formula	theory	remark	result
gallium nitride (000-1)/YSn3 interface	r²SCAN with HSE06 band edges	this method failed its lab check	n-type barrier height -0.02 eV; p-type barrier height 3.18 eV
P4/nmm ZrSiSe(001) on Fm-3m YN(100)	r²SCAN+rVV10	this method failed a lab check: work of separation	interfacial work of separation 0.80 J/m2